Calculated properties

At the r2SCAN level, cubic PbZrO3 (Pm-3m) shows an E_form of -2.7 eV/atom. According to SevenNet-0 (machine-learned potential), ZrWN2 (P-6m2) has an E_form of -0.9 eV/atom. At the PET-OMat-S (machine-learned potential) level, Ge2Sc2Te5 (P-3m1) (P-3m1 order with 0% unlike pairs) (remark: doubtful: it includes the strain energy of another functional's geometry) shows an E_form of -0.6 eV/atom. At the r2SCAN level, PbSrHf₂O₆ (Pmm2) shows an E_form of -3.2 eV/atom. At the r2SCAN level, K₂AgTaS₄ (Fddd) shows an E_form of -1.2 eV/atom. At the MACE-MPA-0+D3(BJ) (machine-learned potential) level, Rb₃GaO₃ (C2/m) shows an E_form of -1.8 eV/atom. At the PBE level, YSc₂N₃ (Immm) shows an E_form of -2.0 eV/atom. According to r2SCAN, BaSrZr₂O₆ (P4/mmm) (remark: doubtful: it includes the strain energy of another functional's geometry) has an E_form of -3.6 eV/atom. At the PBE level, FeAl₂ (Pmmm) shows an E_form of -0.3 eV/atom. Measurements on FeAl2 (P-1) find a formation enthalpy of -18.9 kcal/mol, or -0.273 eV/atom (298 K). At the MS2 level, Zn₂SSe (P3m1) (remark: doubtful: it includes the strain energy of another functional's geometry) shows an E_form of -0.7 eV/atom. According to optB86b-vdW, IrNiSi₄ (R3̄m) (remark: doubtful: it includes the strain energy of another functional's geometry) has an E_form of -0.4 eV/atom. According to MACE-MPA-0 (machine-learned potential), MoReS₂Se₂ (P3m1) (remark: doubtful: it includes the strain energy of another functional's geometry) has an E_form of -0.5 eV/atom.